Computed values

crystal & symmetry & case & functional & remark & result \\
\hline
cubic Ir3 U1(111) & Pm$\bar{3}$m & 9.2 Å film & MVS & - & WF 4.1 eV \\
Si2C & I-4m2 & (100) surface, 9.7 Å film & HSE06 & doubtful: the k-mesh, or the interpolation on it, may be too coarse & WF 4.6 eV \\
YMnNiGe2 & I-4m2 & (100) surface, 6.0 Å film & r2SCAN & - & WF 4.0 eV \\
orthorhombic Ag2 Br1 Cl2 Cs1 & Cmcm & - & PBEsol & - & effective mass of electrons 0.38 m_e \\
Lu1 Sn2 Zn1 & - & (100) thin film, about 8 Å thick, with Sc for the outermost Lu & r2SCAN & - & WF 4.2 eV \\
δ-TiH$_2$(111) & Fm$\bar{3}$m & 12.6 Å film & PBEsol & doubtful: the average over energy may be far from the value at the Fermi level itself, and can even change the other way & D(E) averaged from about 0.2 eV below to about 0.2 eV above E$_F$ 0.700 states/eV per atom \\
Ca3WN3 & P63/m & (0001) surface, 7.5 Å film & r2SCAN & doubtful & WF 2.7 eV \\
orthorhombic In1 Ni2 Te1 & Pbcm & - & HSE12 & - & calculated E$_g$ 0.0 eV \\
PtPbBi6I12 & R-3 & Te substituting for I (3-fold site), 1 in 24 & HSE06+D3(BJ) & - & calculated width of the largest electronic gap close to E$_F$ 1.579 eV; calculated energy of the lowest unoccupied state relative to the highest occupied state 0.000 eV \\
monoclinic Cu1 Ni3 & C2/m & Zn on the Cu site, 1 in 9 & r2SCAN & - & substitution energy E$_{sub}$ -0.5 eV \\
orthorhombic As1 Ba2 Mg1 Sb1 & Cmc2$_1$ & - & HSE06 & - & calculated min. direct gap 1.723 eV \\
tetragonal Mn1 Rh5 Se8 & I$\bar{4}$m2 & S on the Se site (next to 4 Rh), 1 in 16 & r2SCAN & doubtful & substitution energy E$_{sub}$ -0.1 eV \\
YCo2Ge2 & P4/nmm & (100) surface, 8.0 Å film & r2SCAN+rVV10 & - & E$_{surf}$ 1.8 J m-2 \\
trigonal Ag2 S6 Sb1 V3 & P31m & P on the S site (3-fold site), 1 in 18 & LDA & - & D(E) averaged from about 0.4 eV below to about 0.4 eV above E$_F$ 0.576 states/eV per atom \\
hexagonal C1 Mo1 Nb1 Ru1(11$\bar{2}$0) & P$\bar{6}$m2 & 4.5 Å film & r2SCAN & - & D(E) averaged from about 0.2 eV below to about 0.2 eV above E$_F$ 0.779 states/eV per atom \\
A-type Pu$_2$O$_3$(0001) & - & 11.7 Å film & PBEsol & doubtful & WF 3.3 eV \\
monoclinic Mo3 S2 Se4 & Cm & - & rev-vdW-DF2 & - & E$_f$ -0.8 eV per atom \\
tetragonal Cr1 Ga3 Ti4 & I4/mmm & Ta on the Ti site, 1 in 16 & WC & doubtful: it includes the strain energy of another functional's geometry & substitution energy E$_{sub}$ 0.8 eV \\
ZrNi8Zn3 & P3m1 & neutral Ni vacancy (site 1 of 4), 36-atom cell & HSE12s & - & D(E) averaged from about 0.4 eV below to about 0.4 eV above E$_F$ 0.520 states/eV per atom \\
Pt2Pd3Zn2 & C2/m & (100) surface, 8.7 Å film & HSE06 & - & WF 4.7 eV \\
tetragonal Al3 Ga4 In1 P8 & P$\bar{4}$2m & Ge on the P site (next to 1 Al, 2 Ga and 1 In), 1 in 16 & r2SCAN & doubtful & substitution energy E$_{sub}$ 1.9 eV \\
monoclinic Cl2 Mn2 S1 & C2/m & Fe on the Mn site, 1 in 12 & TASK & doubtful & calculated width of the largest electronic gap close to E$_F$ 1.418 eV \\
orthorhombic Co1 Ni5(010) & Cmmm & 10.4 Å film & PBEsol & - & D(E) averaged from about 0.2 eV below to about 0.2 eV above E$_F$ 1.365 states/eV per atom; spin polarization near the Fermi level -80.65 %; maximum spin magnetic moment on a single atom 1.777 Bohr magnetons \\
La10In3Sb3 & P-62m & neutral In vacancy, 32-atom cell & HSE06 & - & D(E) averaged from about 0.4 eV below to about 0.4 eV above E$_F$ 0.829 states/eV per atom \\
Ca1 Ir1 Y1 & - & (110) thin film, about 7 Å thick, with Mg for the outermost Ca & SCAN+rVV10 & - & WF 3.5 eV \\
orthorhombic Ni1 Pd2(110) & Immm & 10.8 Å film & MEAM (force field) & - & E$_{surf}$ 1.4 J m-2 \\
Sc6AsS5 & C2/m & (010) surface, 16.5 Å film & HSE06 & - & calculated E$_g$ 0.0 eV \\
hexagonal Ag3 Ga3 In1(0001) & P6$_3$/mmc & 9.5 Å film & r2SCAN & - & average nearest-neighbor distance 2.726 Å; slab thickness d between the centres of the outermost atoms 7.468 Å; shortest interatomic contact 2.669 Å \\
tetragonal Ag1 Y4 & I4/mmm & - & SevenNet-l3i5 (machine-learned potential) & - & single-crystal elastic constant C44 21.08 GPa; VRH Poisson's ratio 0.328; isotropic aggregate V$_P$ 3.683 km s⁻¹; polycrystalline transverse sound velocity 1.864 km s⁻¹; Debye temperature (elastic) 201.4 K \\
orthorhombic Nb5 W1 & Cmmm & neutral Nb vacancy defect (next to 4 Nb and 4 W), 24-atom cell, W-rich & PBEsol & - & E$_{form}$ 3.7 eV \\
Ca3YAl8 & P3m1 & neutral B interstitial, 36-atom cell & rSCAN & - & D(E) averaged from about 0.4 eV below to about 0.4 eV above E$_F$ 0.441 states/eV per atom \\
LaMn7O12 & Im-3 & neutral O vacancy, 40-atom cell & PBEsol & - & D(E) averaged from about 0.4 eV below to about 0.4 eV above E$_F$ 0.430 states/eV per atom; spin polarization near the Fermi level -11.19 %; total magnetic moment per cell 54.83 Bohr magnetons; maximum spin magnetic moment on a single atom 3.712 Bohr magnetons \\